According to QSGW, ZnBr₂ in #122 has a calculated band gap of 6.52 eV.